First-principles data

Calculations on Br2(ads) on bare monoclinic-phase ZrO2(-111) (intact molecule, surface coverage 0.75 nm^-2) with r²SCAN+rVV10 (remark: at best metastable, as a reacted form is lower in r2SCAN+rVV10) yield a deformation energy of the surface of 0.14 eV, a deformation energy of the adsorbate of 0.05 eV, an interaction energy of the deformed adsorbate and surface of -1.06 eV, a nonlocal dispersion term of the adsorption energy of -0.30 eV, a zero-point energy change on adsorption of 0.02 eV and a highest harmonic wavenumber of the adsorbate of 276 cm-1. Calculations on acetylacetone (enol) adsorbed on GaN(0001), with three Cl for every four top Ga atoms (intact molecule, surface coverage 0.95 nm^-2) with r²SCAN+rVV10 (remark: the slab has an unscreened polarization field) yield a deformation energy of the surface of 0.01 eV, a deformation energy of the adsorbate of 0.00 eV, an interaction energy of the deformed adsorbate and surface of -0.48 eV and a nonlocal dispersion term of the adsorption energy of -0.32 eV.